According to r2SCAN+rVV10, an ordered ZnS0.75Se0.25(010) slab (space group Cm) (film thickness 5.9 Å) has an ionization energy of 6.2 eV. According to PBEsol, a cuprite Cu2O(111) slab (film thickness 12.2 Å) has a mean distance to the nearest neighbour of 1.840 Å, a distance between the film's outermost nuclei of 11.17 Å and a shortest distance between two atoms of 1.821 Å.